{"compound": "Na3NbS2Se2", "space_group": "Fmm2", "method": "DFT-PBEsol", "directional harmonic mean hole mass ⟨1/m_h*⟩⁻¹ [m₀]": 0.705, "G_Hill [GPa]": 8.41, "isotropic Young's modulus in the Voigt–Reuss–Hill (VRH) scheme [GPa]": 22.48, "Poisson's ratio ν_H in the Hill approximation": 0.337, "speed of sound (longitudinal, polycrystalline) [km s⁻¹]": 3.189}
{"compound": "Rb2KNa3F6", "space_group": "C2", "method": "r2SCAN+D3(BJ)", "remark": "doubtful", "directional harmonic mean hole mass ⟨1/m_h*⟩⁻¹ [m₀]": 3.660}
{"compound": "In2ZnHfN4", "space_group": "Pm, No. 6", "method": "revTPSS", "directional harmonic mean hole mass ⟨1/m_h*⟩⁻¹ [m₀]": 0.275}
{"compound": "CuAuAl2S4", "space_group": "I-4", "method": "DFT-r2SCAN", "directional harmonic mean hole mass ⟨1/m_h*⟩⁻¹ [m₀]": 0.981, "max. Γ phonon freq. (computed cell) [cm-1]": 455.6}
{"compound": "SnGe2Br6", "space_group": "C2/m, No. 12", "method": "r2SCAN+rVV10", "remark": "doubtful", "directional harmonic mean hole mass ⟨1/m_h*⟩⁻¹ [m₀]": 1.579}
{"compound": "LiBa2CuO4", "space_group": "P4/mmm, No. 123", "method": "PBEsol+U", "remark": "doubtful", "directional harmonic mean hole mass ⟨1/m_h*⟩⁻¹ [m₀]": 1.097}
{"compound": "ordered Mg0.5Hg0.25Zn0.25Te", "space_group": "R3m, No. 160", "method": "DFT-r2SCAN", "directional harmonic mean hole mass ⟨1/m_h*⟩⁻¹ [m₀]": 0.243}
{"compound": "Sr2BiTaO6", "space_group": "R-3, No. 148", "method": "optB88-vdW", "directional harmonic mean hole mass ⟨1/m_h*⟩⁻¹ [m₀]": 0.521}
{"compound": "In2Al4P3As3", "space_group": "P3m1, No. 156", "method": "DFT (LDA)", "directional harmonic mean hole mass ⟨1/m_h*⟩⁻¹ [m₀]": 0.279}
{"compound": "ordered K0.5Rb1.5AgSb", "space_group": "Pm, No. 6", "method": "DFT-PBEsol", "remark": "doubtful", "directional harmonic mean hole mass ⟨1/m_h*⟩⁻¹ [m₀]": 2.068}
{"compound": "BaHfP2O8", "space_group": "P-3m1, No. 164", "method": "v2-sregTM", "remark": "doubtful", "directional harmonic mean hole mass ⟨1/m_h*⟩⁻¹ [m₀]": 2.713}
{"compound": "CdHfN2", "space_group": "I-42d, No. 122", "method": "AM05", "remark": "doubtful", "directional harmonic mean hole mass ⟨1/m_h*⟩⁻¹ [m₀]": 1.289}
{"compound": "BaY2O4", "space_group": "Fd-3m, No. 227", "method": "EV93", "directional harmonic mean hole mass ⟨1/m_h*⟩⁻¹ [m₀]": 1.511}
{"compound": "BaBi2S4", "space_group": "Cmcm, No. 63", "method": "DFT-PBEsol", "directional harmonic mean hole mass ⟨1/m_h*⟩⁻¹ [m₀]": 0.357, "G_Hill [GPa]": 23.60, "isotropic Young's modulus in the Voigt–Reuss–Hill (VRH) scheme [GPa]": 62.42, "Poisson's ratio ν_H in the Hill approximation": 0.322, "speed of sound (longitudinal, polycrystalline) [km s⁻¹]": 3.853}
{"compound": "CaZn4Se5", "space_group": "I-4m2, No. 119", "method": "r2SCAN+rVV10", "directional harmonic mean hole mass ⟨1/m_h*⟩⁻¹ [m₀]": 0.727}
{"compound": "MgBeGe2As3P", "space_group": "P1, No. 1", "method": "DFT-r2SCAN", "directional harmonic mean hole mass ⟨1/m_h*⟩⁻¹ [m₀]": 0.236, "G_Hill [GPa]": 41.38, "isotropic Young's modulus in the Voigt–Reuss–Hill (VRH) scheme [GPa]": 103.7, "max. Γ phonon freq. (computed cell) [cm-1]": 501.8, "ΔH_mix relative to MgBeGe2P4 (I-4) and MgBeGe2As4 (I-4) [meV per atom]": 2.23, "Poisson's ratio ν_H in the Hill approximation": 0.253}
{"compound": "PbSb2O6", "space_group": "C2/m", "method": "LDA+U", "directional harmonic mean hole mass ⟨1/m_h*⟩⁻¹ [m₀]": 0.995}
{"compound": "Mg2SeTe", "space_group": "R-3m", "method": "MN12-L", "directional harmonic mean hole mass ⟨1/m_h*⟩⁻¹ [m₀]": 0.410}
{"compound": "MgSnN2", "space_group": "I-42d, No. 122", "method": "TASK", "directional harmonic mean hole mass ⟨1/m_h*⟩⁻¹ [m₀]": 0.531}
{"compound": "CsTaOBrF3", "space_group": "P1, No. 1", "method": "DFT-PBEsol", "remark": "doubtful", "directional harmonic mean hole mass ⟨1/m_h*⟩⁻¹ [m₀]": 7.492}
{"compound": "ZrSi2O6", "space_group": "P-31m, No. 162", "method": "DFT-PBEsol", "directional harmonic mean hole mass ⟨1/m_h*⟩⁻¹ [m₀]": 1.652, "G_Hill [GPa]": 142.8, "isotropic Young's modulus in the Voigt–Reuss–Hill (VRH) scheme [GPa]": 361.5, "elastic stiffness c11 [GPa]": 483.1, "elastic stiffness c12 [GPa]": 168.8}
{"compound": "CdCu2SiSe4", "space_group": "I-42m, No. 121", "method": "BEEF-vdW", "remark": "doubtful: the gap is so narrow that the bands may be inverted", "directional harmonic mean hole mass ⟨1/m_h*⟩⁻¹ [m₀]": 0.180}
{"compound": "BaHfN2", "space_group": "I-42d, No. 122", "method": "DFT-PBEsol", "directional harmonic mean hole mass ⟨1/m_h*⟩⁻¹ [m₀]": 0.797, "G_Hill [GPa]": 30.56, "isotropic Young's modulus in the Voigt–Reuss–Hill (VRH) scheme [GPa]": 82.26, "elastic stiffness c11 [GPa]": 185.0, "elastic stiffness c12 [GPa]": 67.60}
{"compound": "LaCu2BiO2Se2", "space_group": "P4mm, No. 99", "method": "DFT-PBEsol", "remark": "doubtful: the gap is so narrow that the bands may be inverted", "directional harmonic mean hole mass ⟨1/m_h*⟩⁻¹ [m₀]": 0.977}